Compound  Symmetry  Theory  E$_f$ [eV per atom]  measured
N$_2$S$_5$O$_4$I$_4$  C2, No. 5  r2SCAN+D3  -0.13  -
GdCrIr4  Cmmm  DFT (r2SCAN)  -0.33  -
CaPd$_2$Ge$_2$  P4/nmm, No. 129  DFT (r2SCAN)  -0.70  -
TlVI$_3$  P6$_3$/mmc, No. 194  DFT-PBE  -0.51  -
NbOCl2  C2/m  r2SCAN+rVV10  -2.12  NbOCl2 (C2): formation enthalpy -185.1 kcal/mol (298 K)
K2LiInSb2  Ibam  DFT-PBE  -0.51  -
LaRu$_2$Al$_2$B  P4/mmm, No. 123  DFT-PBE  -0.62  -
Rh$_3$CuBe$_2$  P4/mmm, No. 123  DFT (r2SCAN)  -0.38  -
Bi2InO3I3  Pmmn  r2SCAN+rVV10  -1.16  -
CdRuBr$_6$  C2, No. 5  r2SCAN+rVV10  -0.60  -
Mn$_2$TaMoO$_6$  P2$_1$/c, No. 14  r2SCAN+U  -2.44  -
LaIr$_2$Al$_2$  P4/nmm, No. 129  DFT (r2SCAN)  -0.97  -
Tl2HfF6  Fm-3m  r2SCAN+rVV10  -3.12  -
LiGdAu$_2$P$_2$  P$\bar{3}$m1, No. 164  DFT (r2SCAN)  -0.82  -
Al(OH)$_2$F  P2$_1$/c, No. 14  r2SCAN+rVV10  -2.38  -
Tl$_2$BiSbTe$_4$  R$\bar{3}$m, No. 166  rev-vdW-DF2  -0.25  -
Rb2KVCl5  P4/mmm  r2SCAN+rVV10  -2.12  -
La$_2$SI$_2$  P$\bar{3}$m1, No. 164  DFT-PBE  -1.79  -
Na2GeB6Bi  P-3m1  r2SCAN+rVV10  -0.01  -
Ba$_2$AsTe  R$\bar{3}$m, No. 166  DFT-PBE  -1.25  -
YTaBr$_8$  I$\bar{4}$, No. 82  r2SCAN+rVV10  -1.32  -
CsPbSb  P$\bar{4}$m2, No. 115  r2SCAN+rVV10  -0.44  -
Ni$_2$Mn$_3$O$_8$  C2/m, No. 12  DFT-PBE  -1.38  -
K$_2$Te$_7$  R$\bar{3}$c, No. 167  r2SCAN+rVV10  -0.43  -